DFT-LDA run on SnGeSe2 (space group Pmc21), two-dimensional crystal, 3 layers (remark: doubtful) finished: electron affinity (EA) = 4.59 eV
rev-vdW-DF2 run on AgP2VSe6 (space group C2), sheet, 1 layer (remark: doubtful: the cell's symmetry or starting geometry may have kept it from a lower structure) finished: electron work function = 5.21 eV